DFT results

O1-NiO2 (space group P-3m1), +0.8% uniaxial strain along [1-100] by r2SCAN+D3(BJ) -> volume per atom 9.8 Å^3/atom
CdIn2SiN4 (space group I-42m, no. 121), under 5 GPa by DFT-r2SCAN (remark: without LO-TO splitting) -> ω_max(Γ) 817 cm⁻¹